Computed values

formula	space group	case	method	formation energy [eV/atom]
K3Au3P2	R-3m	-	r2SCAN+rVV10	-0.5
Ni5O3(OH)4	C2	-	DFT (r2SCAN)	-1.1
monoclinic CuNbOCl<sub>4</sub>	C2	-	r2SCAN+D4	-1.6
KNaB10C2	I4mm	-	DFT (r2SCAN)	-0.2
LiCuZn4	P-3m1	-	DFT (r2SCAN)	-0.1
MgZnNF	Pmc21	-	DFT (r2SCAN)	-1.6
monoclinic Ac<sub>2</sub>MgHfO<sub>6</sub>	P2<sub>1</sub>/c	-	hybrid DFT (HSE06)	-3.4
tetragonal Rb<sub>5</sub>LiMoO<sub>6</sub>	P-4m2	spin-paired calculation	DFT (r2SCAN)	-1.7